[PBEsol against the same mixture] cubic YMgPd2 [Fm-3m, cubic], compare: mixture: ΔE vs. competing-phase mixture (PBEsol) = 22 meV per atom